DFT results

Calculations on FeNa6F8 (Immm, No. 71) with HSE yield a calculated energy gap of 3.61 eV.